- fluorite-type CoSi2(1 1 1) slab (Fm-3m, no. 225), film 9.2 angstroms in thickness: GGA-PBE (remark: doubtful: it includes the strain energy of another functional's geometry) γ_surf 1.58 J m-2
- Ru(0001) slab, film 4.2 angstroms in thickness: AM05 γ_surf 2.91 J m-2